Computed values

BiSbTe3 (P2/m), Sn(Sb), ordered phase of the alloy / r2SCAN+rVV10 / Q_Bader(Sn), q = -1 0.66 e
clean SnO2(110) (rutile), top Sn atom (originally bonded to 5 O) carrying 4 tfac (the surface has 4 H on its O atoms; tfac = trifluoroacetylacetonate), 1.29 nm² surface cell / r2SCAN+rVV10 (remark: a state may be metastable; crowded by its periodic images; sensitive to the slab's thickness) / QTAIM charge of the Sn atom 2.67 e / combined Bader charge of the ligands -2.92 e / displacement of the Sn atom away from the surface 2.77 angstrom / shortest surface bond of the Sn atom 2.03 angstrom / Nb(Sn–surface), remaining 2